Computed values

HSE06 predicts that Ba1 Mn1 O6 W1 (space group #149) (remark: without LO-TO splitting) has a top optical phonon of 821 cm-1.

HSE06 predicts that C3 Ge1 Si5 Sn3 (space group #8) (-3% biaxial strain in the (001) plane) has a volume of 17.2 Å³/atom.

PBEsol predicts that AlInO2 (space group I4mm) (-1% uniaxial strain along [110]) has a volume of 14.9 Å³/atom.

PBEsol gives Ge1 Pb5 Sn2 (space group #6) (+3% biaxial strain in the (001) plane) a lowest optical phonon at the zone centre (negative if imaginary) of 13.44 cm⁻¹.

r²SCAN predicts that Ca3 Eu1 Sn8 (space group #164) has a net moment of 0.58 μB/atom.

PET-OMat-S (machine-learned potential) gives Cs2CdSnBr6 (space group Fm-3m) a longitudinal speed of sound in a polycrystal of 2.803 km/s, a transverse speed of sound in a polycrystal of 1.420 km/s and an elastic Debye temperature of 140.6 K.

AM05 predicts that Rb2 S1 Sb2 Se1 Te2 (space group #1) has a volume of 39.8 Å³/atom.

HSE06 predicts that ZrIn2Al (space group I4/mmm) (on the lattice of ZrIn2Ga) has a calculated band gap of 0.00 eV.

MACE-MPA-0 (machine-learned potential) gives Cd1 S1 (space group #160) (+2.25% biaxial strain in the (0001) plane) an energy relative to the unstrained cell of 7.029 meV/atom and a mean in-plane stress, positive in tension of 1.863 GPa.

LDA gives Al1 Se1 (space group #160) a volume of 24.2 Å³/atom.

BEEF-vdW predicts that V3S2 (space group I4/mmm) (at 6 GPa) has a volume of 13.9 Å³/atom.

vdW-DF-cx gives 3R-TaSe2 (space group R3m) (at 6 GPa) a density of states within about 0.2 eV of the Fermi level of 0.775 states/eV per atom and a mean Fermi velocity of 2.927 10⁵ m/s.

LDA gives SrYZn4 (space group Immm) a calculated band gap of 0.00 eV.

CHGNet 0.3.0 (machine-learned potential) gives FeSi-type RuSi (space group P213) (+3% uniaxial strain along [001]) a volume of 13.1 Å³/atom.

HSE06 predicts that Cl1 Cs1 H1 Rb1 (space group #160) (+1.6% biaxial strain in the (0001) plane) has a volume of 36.1 Å³/atom.

PET-MAD-S 1.6 (machine-learned potential) predicts that TaNb3W2C3 (space group P3m1) has a lowest optical phonon at the zone centre (negative if imaginary) of 40.82 cm⁻¹.

PBEsol predicts that Cd2 Hg2 Se1 Te3 (space group #25) has a bulk modulus of 44 GPa.

HSE06 predicts that Al1 V3 Zr2 (space group #166) (remark: doubtful: it includes the strain energy of another functional's geometry) has an energy of formation of -0.10 eV/atom.

r²SCAN predicts that Rh2PdSb (space group I4/mmm) has a density of 11.68 g/cm³, a mean distance to the nearest neighbour of 2.740 Å, a lattice constant a of 4.162 Å, a lattice constant c of 7.128 Å and a mean distance from the Sb site to its 12 nearest neighbours of 2.807 Å.

rVV10 predicts that V4C2AsP3 (space group Pm) has a density of 5.275 g/cm³, a mean distance to the nearest neighbour of 2.231 Å, a lattice constant a of 5.315 Å, a lattice constant b of 3.075 Å, a lattice constant c of 7.809 Å and a β of the conventional cell of 102.7 °.

r²SCAN+SOC predicts that Ga3 Hf2 W1 (space group #166) (on the lattice of Hf2WAl3) has a calculated band gap of 0.00 eV.

HSE06 predicts that TiSi6C7 (space group R3m) has a calculated smallest direct gap of 2.268 eV.

MACE-MPA-0 (machine-learned potential) gives Hg1 In4 P4 Se1 (space group #160) a volume of 27.4 Å³/atom.

r²SCAN predicts that As2 Ir2 Zr1 (space group #139) has an energy of formation of -0.29 eV/atom.

rev-vdW-DF2 gives Pt2 S3 Se1 (space group #164) a volume of 19.5 Å³/atom.

PET-MAD-S 1.6+D3(BJ) (machine-learned potential) predicts that Ga8 Se7 Te1 (space group #156) (remark: without LO-TO splitting) has a top optical phonon of 306 cm-1.

r²SCAN gives Ag1 Cu1 Ti1 (space group #107) (on the lattice of ZrAgCu) a density of states within about 0.2 eV of the Fermi level of 0.479 states/eV per atom, a mean Fermi velocity of 3.601 10⁵ m/s, a spin polarisation near the Fermi level of 37.96 %, a largest spin moment on one atom of 0.599 μB, a Drude plasma energy (mean over directions) of 3.345 eV and a Drude plasma energy (in the basal plane) of 3.640 eV.

r²SCAN gives Cd2 Mg1 Se1 Te3 Zn1 (space group #8) a mean distance from Te to its 4 nearest neighbours of 2.771 Å and a mean distance from Se to its 4 nearest neighbours of 2.627 Å.

r²SCAN gives B1 Mg3 N3 (space group #123) (-2% biaxial strain in the (001) plane) a lattice constant a of 3.015 Å, a lattice constant c of 7.906 Å, a density of 2.905 g/cm³, a mean distance to the nearest neighbour of 1.748 Å, a shortest distance from N to its first shell of neighbours of 1.338 Å and a longest distance from N to its first shell of neighbours of 2.132 Å. Experimentally, B1 Mg3 N3 (tetragonal, high-pressure phase) has a density of 2.75 g/cm³.

PBEsol predicts that Ba1 F6 Ti1 (space group #225) (remark: without LO-TO splitting) has a top optical phonon of 621 cm-1.

HSE06 gives Cs2 O5 P2 S1 (space group #44) (-2% biaxial strain in the (001) plane) a calculated band gap of 5.58 eV.

rev-vdW-DF2 predicts that As2 S1 Te2 (space group #166) (at 2 GPa) (remark: without LO-TO splitting) has a top optical phonon of 226 cm-1.